Within DFT (r2SCAN), Sr2Hf7O16 in R-3, No. 148 is found to have a root-mean-square displacement of strontium along the c axis at 298 K of 0.067 Å, an rms vibrational amplitude of strontium in a direction perpendicular to c at 298 K of 0.071 Å, a root-mean-square displacement of hafnium along the c axis at 298 K of 0.053 Å, an rms vibrational amplitude of hafnium in a direction perpendicular to c at 298 K of 0.056 Å, a root-mean-square displacement of oxygen along the c axis at 298 K of 0.071 Å and an rms vibrational amplitude of oxygen in a direction perpendicular to c at 298 K of 0.072 Å.
ZnSi64 in P-43m, No. 215 was studied in DFT (r2SCAN) (remark: without LO-TO splitting), where its highest phonon wavenumber at q = 0 (without LO–TO splitting) equals 510 cm⁻¹.
BaRhAsO6 in P312, No. 149 (at 600 K) was studied in DFT (r2SCAN), where its grain-interior phonon thermal conductivity parallel to a at 100 nm grain size equals 3.6 W m⁻¹ K⁻¹, its grain-interior phonon thermal conductivity parallel to b at 100 nm grain size equals 3.6 W m⁻¹ K⁻¹ and its lattice contribution to the thermal conductivity along c within one grain of size 100 nm equals 1.5 W m⁻¹ K⁻¹.
Within DFT (r2SCAN), Ca3P6O6N8 in P-3, No. 147 is found to have an E_hull of 4 meV atom⁻¹, a cohesive energy per atom of 5.28 eV per atom and a crystal density of 3.24 g/cc.
Within r2SCAN+rVV10, Sr4CaS5 in I4/mmm (at 600 K) is found to have an upper cut-off frequency enclosing 50% of the integrated spectral thermal conductivity κ(ω) for 100 nm grains of 81 cm⁻¹ and an upper cut-off frequency enclosing 90% of the integrated spectral thermal conductivity κ(ω) for 100 nm grains of 141 cm⁻¹.
GdAlO3 in R-3c, No. 167 (at 300 K) was studied in DFT (r2SCAN), where its grain-interior phonon thermal conductivity parallel to a at 100 nm grain size equals 4.3 W m⁻¹ K⁻¹, its grain-interior phonon thermal conductivity parallel to b at 100 nm grain size equals 4.3 W m⁻¹ K⁻¹ and its lattice contribution to the thermal conductivity along c within one grain of size 100 nm equals 6.1 W m⁻¹ K⁻¹.
Ag2InF6 in P4_2/mnm, No. 136 was studied in DFT (r2SCAN), where its ΔHf equals -1.9 eV per atom.
Within r2SCAN+U and HSE06, LiFe(SeO3)2 in I-42d, No. 122 is found to have a high-frequency dielectric constant of 3.38, a phonon contribution to the static permittivity of 5.27, a refractive index of 1.84, an optical birefringence of 0.060, a sub-gap reflectivity R of 0.087 and a clamped-ion polarisability of 15.1 Å³ per formula unit.
Within DFT (r2SCAN), Y5Ge2O12 in C2/m, No. 12 is found to have a root-mean-square displacement of yttrium atoms along a at 298 K of 0.063 Å, a u_rms(Y) along b at 298 K of 0.063 Å, a root-mean-square displacement of yttrium along the c axis at 298 K of 0.066 Å, a root-mean-square displacement of germanium atoms along a at 298 K of 0.061 Å, a u_rms(Ge) along b at 298 K of 0.057 Å and a root-mean-square displacement of germanium along the c axis at 298 K of 0.072 Å.
Within HSE06 with spin–orbit coupling, KCuZrS3 in Cmcm, No. 63 is found to have an intrinsic carrier density at 900 K of 1.9e+16 cm⁻³.
BaMn(PO4)2 in C2/m (at 300 K) was studied in r2SCAN+U, where its lattice thermal conductivity equals 3.3 W m⁻¹ K⁻¹, its κL (isotopically pure) equals 3.3 W m⁻¹ K⁻¹, its κL at 100 nm grain size equals 2.7 W m⁻¹ K⁻¹, its lattice thermal diffusivity αL equals 1.6 mm²/s, its isochoric heat capacity Cv equals 2.08 MJ/(m³ K) and its heat-capacity-weighted anharmonic linewidth (% of frequency) equals 2.3.
Within r2SCAN with spin–orbit coupling, electrons in Ca4GeP4 in P4_2/nmc, No. 137 (remark: The undoped crystal's own electrons and holes change the coefficient by 10 μV/K or more up to 10¹⁸ per cm³ at 600 K and up to 10¹⁹ at 900 K, and the second set's often at heavier doping and lower temperature too. Those values hang on the gap, and on giving electrons and holes the same relaxation time. r2SCAN usually makes a gap too narrow. HSE06 gives these bands a gap of 0.79 eV) is found to have a thermoelectric power at 600 K and a carrier density of 1e+18 cm⁻³ of -241 μV K⁻¹, a thermoelectric power at 600 K and a carrier density of 1e+19 cm⁻³ of -299 μV K⁻¹ and a thermoelectric power at 600 K and a carrier density of 1e+20 cm⁻³ of -131 μV K⁻¹.